At the mBEEF level, tetragonal CsBe₄As₃ (space group #123) shows a directional harmonic mean hole mass ⟨1/mh*⟩⁻¹ of 0.289 m_e.

At the HSE06 level, MgYNO (space group Pca21) shows a calculated minimum direct band gap of 1.855 eV.